First-principles data

* amorphous SiBCN network in which 8% of the atoms are hydrogen (simulation cell Si28B24N54C8H10), reaction Si-N + H2O → Si-OH + H-N of one molecule with one Si-N bond, at one 1.71 Å bond picked as typical, with the attacked Si bonded to 3 N and 1 C, and the leaving N to 1 H and 2 Si at angles of 114° and 128° to the bond, at the transition state: r2SCAN+rVV10 (remark: the glass is a bond-switching model; the attacked bond doesn't fully break) imaginary frequency ν‡ with the rest of the glass network frozen 628 cm-1, leaving-group distance d(Si–N_lg) at the attacked Si 1.83 Å, distance from the molecule-derived O to the attacked Si site 2.07 Å, internuclear distance r from the transferred H to the O of the attacking molecule 1.40 Å, distance of the transferred hydrogen atom from the leaving nitrogen atom 1.15 Å
* amorphous GeS2, reaction Ge-S + HF → Ge-F + H-S of one molecule with one Ge-S bond, at one 2.27 Å bond picked as typical, with the attacked Ge bonded to 4 S, and the leaving S to 2 Ge at an angle of 82° to the bond, at the transition state: r2SCAN+rVV10 (remark: a learned potential made the glass) imaginary frequency ν‡ with the rest of the glass network frozen 27 cm-1, leaving-group distance d(Ge–S_lg) at the attacked Ge 4.00 Å, distance from the molecule-derived F to the attacked Ge site 3.28 Å, internuclear distance r from the transferred H to the F of the attacking molecule 1.00 Å, distance of the transferred hydrogen atom from the leaving sulfur atom 1.87 Å
* amorphous SiCN:H with a hydrogen content of 39 at.% (simulation cell Si36N22C28H54), reaction Si-N + NH3 → Si-NH2 + H-N of one molecule with one Si-N bond, at one 1.79 Å bond picked for a low product, with the attacked Si bonded to 4 N, and the leaving N to 3 Si at angles of 112° and 127° to the bond, at the transition state: r2SCAN+rVV10 (remark: the glass is a bond-switching model) imaginary frequency ν‡ with the rest of the glass network frozen 1420 cm-1, leaving-group distance d(Si–N_lg) at the attacked Si 1.98 Å, distance from the molecule-derived N to the attacked Si site 1.83 Å, internuclear distance r from the transferred H to the N of the attacking molecule 1.40 Å, distance of the transferred hydrogen atom from the leaving nitrogen atom 1.27 Å
* hydrogenated amorphous silicon carbide (a-SiC:H, 42 at.% H, Si40C44H60 cell), reaction Si-H + H2 → Si-H + H2 of one molecule with one Si-H bond, at one 1.48 Å bond picked as typical, with the attacked Si bonded to H at 1.48, C at 1.85, C at 1.87 and C at 1.89 Å, and the leaving H to 1 Si, at the transition state: r2SCAN+rVV10 (remark: the glass is a bond-switching model; other bonds change too) imaginary frequency ν‡ with the rest of the glass network frozen 1240 cm-1, leaving-group distance d(Si–H_lg) at the attacked Si 1.75 Å, distance of the molecule's attacking hydrogen atom from the attacked silicon atom 1.64 Å, distance between the molecule's attacking and transferred hydrogen atoms 1.14 Å, distance of the transferred hydrogen atom from the leaving hydrogen atom 0.97 Å